We ran r²SCAN on an In atom (bonded to 5 O; 3.59 Å from the defect) at interstitial H (charge -1; as a hydroxyl; nearest metals Zn at 2.3 Å, Zn at 2.5 Å, Ga at 2.6 Å, Zn at 2.6 Å and Ga at 2.7 Å) in InGaZnO4 in the amorphous phase (remark: such values missed their lab check, which had only other elements; a learned potential made the glass; metals trap two of the electrons, and in HSE06 such forms are almost never as stable as charge +1; the sign means little, as η is near 1) and found that its C_Q (e²qQ/h) of ¹¹⁵In is -212 MHz and its electric field gradient asymmetry parameter is 0.99.